First-principles data

Crystal & Symmetry & System & Theory & Remark & Result \\
\hline
cubic Ru₃ZnN & Pm3̄m & - & PBE & - & enthalpy of formation 0.1 eV atom⁻¹ \\
monoclinic titanium orthosilicate & C2 & +0.5% equibiaxial strain in (001) & PET-OMat-S (machine-learned potential) & - & E_strain 0.508 meV/atom; average in-plane normal stress (+ tensile, − compressive) 0.784 GPa \\
tetragonal Gd₂Co₂AlAs & P4mm & - & PBE & - & calculated band gap 0.0 eV \\
tetragonal LaLuAl₂O₆ & P4/mmm & - & PBEsol & - & calculated band gap 3.2 eV \\
ZnGeN2 & P3m1 & - & r2SCAN & doubtful: it includes the strain energy of another functional's geometry & relative total energy (R3m phase taken as zero) 9.58 meV/atom \\
monoclinic ordered Zr₀.₄Ti₀.₆N & C2/m & uniaxial strain ∥ [001]: +2.4%, transverse dimensions constant & PBE & - & mean density of states in a window of roughly ±0.2 eV centred on EF 0.435 states/eV per atom; E_strain 7.795 meV/atom; uniaxial stress (tension positive) 9.805 GPa \\
orthorhombic Ba₂SnTiO₆ & Pmm2 & - & r2SCAN & - & enthalpy of formation -2.9 eV atom⁻¹ \\
Ti4NbN5 & C2/m & +2.25% biaxial strain in the (100) plane & PBE & - & maximum first-shell Nb–neighbour separation r_max 2.215 Å; lattice strain perpendicular to the (100) planes -1.526 % \\